ordered Na₀.₂₅Li₀.₇₅Si (space group Cc) / PBE / magnetic moment per atom 0.0 Bohr magnetons per atom
potassium hexachlorotungstate(IV) (K₂WCl₆) (space group I4/mmm) / r2SCAN+U+rVV10 / crystal density 3.37 g/cm3 / energy above the lowest-energy combination of other phases -66 meV/atom
KHP2O6 (space group C2) / r2SCAN / ion-clamped dielectric constant (r²SCAN) 2.24
Mg₂IrH₅ (space group Cmcm), gap: HSE06, wavelength: 589, thickness: 500 / r2SCAN+rVV10 with independent particles and HSE06's gap, where absorption reaches 1 per μm (remark: by direct transitions alone, 1.71 eV above the indirect gap) / optical absorption edge taken at α = 1 μm⁻¹ 2.78 eV
Ba₂LaBiO₆ (space group P2₁/c) / PBE / crystal density 6.85 g/cm3 / energy above the lowest-energy combination of other phases -64 meV/atom / cohesive energy Ec 5.29 eV atom⁻¹
CsVMoO₆ (space group Imma) / HSE06 / calculated direct band gap 3.00 eV
Zr₃Pt₂Al (space group Fd3̄m) / r2SCAN / calculated E_gap 0.0 eV
FeSiF₆ (space group P1̄) / PBE0 / Eg (PBE0) 5.15 eV
LaRhS₃ (space group Pnma) / HSE06 / volume per atom 19 Å^3/atom
La₃Pb (space group Pm3̄m) / r2SCAN / maximum atomic magnetic moment μ_max 0.24 μB / saturation magnetisation μ_0M_s 0.10 T / magnitude of the spin polarisation of the Fermi-level density of states 15 % / E(lowest non-FM order) − E(FM) 3 meV per magnetic atom
Fe₂NiRh (space group Pm3̄m) / r2SCAN / calculated E_gap 0.0 eV
Be3P2 (space group Ia-3) / r2SCAN / volume per atom 13 Å^3/atom